- (110)-oriented HgWO4 surface [C2/c]: the study of adsorption in HSE06+D4 (starting from r²SCAN's structures) ΔE_ads(OH) at the HSE06-D4 level 2.15 eV
- (121)-oriented Na3AgO2 surface [Ibam]: the study of adsorption in HSE06+D4 (starting from r²SCAN's structures) ΔE_ads(OH) at the HSE06-D4 level 0.30 eV
- (10-10)-oriented 312 MAX phase Ti3GeC2 surface: the study of adsorption in HSE06+D4 (starting from r²SCAN's structures) ΔE_ads(OH) at the HSE06-D4 level -1.21 eV, energy change on chlorine adsorption using the HSE06 hybrid functional with Grimme's D4 dispersion -1.85 eV, difference in adsorption energies (Cl minus OH) at the HSE06-D4 level -0.63 eV
- BiMg2O2(AsO4) [Cmcm], (010) surface: the study of adsorption in HSE06+D4 (starting from r²SCAN's structures) ΔE_ads(OH) at the HSE06-D4 level 1.28 eV